Computed values

| formula | system | method | remark | result |
|---|---|---|---|---|
| amorphous In-Ga oxide (In:Ga = 1:5) | O atom (bonded to 3 Ga; 2.88 Å from the defect) at an O vacancy holding one H (charge +1; as H on metal; the missing O was bonded to 3 Ga; nearest metals Ga at 1.9 Å, Ga at 2.2 Å, Ga at 2.5 Å, Ga at 3.4 Å and Ga at 3.4 Å) | r²SCAN | such values missed their lab check; a learned potential made the glass; includes a lasting rearrangement of the glass | ¹⁷O NMR quadrupolar coupling parameter C_Q 4.67 MHz; electric-field-gradient (EFG) asymmetry η 0.68 |
| a-In-Ga-O (cation ratio In:Ga = 1:1) | O atom (neighbours Ga at 1.85 Å (which has 4 O), In at 2.00 Å (5 O), In at 2.03 Å (5 O); 2.68 Å from the defect) at an O vacancy holding one H (charge +1; as H on metal; the missing O was bonded to 3 In and 1 Ga; nearest metals Ga at 1.9 Å, In at 2.3 Å, In at 2.6 Å, In at 2.7 Å and Ga at 3.6 Å) | HSE06 on r²SCAN geometries | such values missed their lab check; a learned potential made the glass | ¹⁷O NMR quadrupolar coupling parameter C_Q 5.70 MHz; electric-field-gradient (EFG) asymmetry η 0.32 |
| amorphous In-Ga-Zn oxide (In:Ga:Zn = 2:1:3) | O atom (bonded to 2 Ga and 1 Zn at 1.81 to 1.99 Å), defect-free, quenched sample 3 | LAK on r²SCAN geometries | such values missed their lab check; a learned potential made the glass | ¹⁷O NMR quadrupolar coupling parameter C_Q 4.62 MHz |
| a-Ga-Zn-O (cation ratio Ga:Zn = 1:1) | O atom (bonded to 2 Ga and 1 Zn; 3.80 Å from the defect) at an O vacancy (charge 0; the missing O was bonded to 1 Ga and 2 Zn; nearest metals Ga at 1.4 Å, Zn at 1.5 Å, Zn at 1.8 Å, Ga at 3.3 Å and Ga at 3.4 Å) | LAK on r²SCAN geometries | such values missed their lab check; a learned potential made the glass | ¹⁷O NMR quadrupolar coupling parameter C_Q 5.70 MHz |